Computed values

We ran PBEsol on Cu4 O4 Sc2 Se3 Te1 Y2 (space group I4mm) and found that its energy of mixing ΔE$_{mix}$ (reference states: YScCu$_2$O$_2$Se$_2$ and YScCu$_2$O$_2$Te$_2$, both in space group P4mm) is -0.154 meV per atom.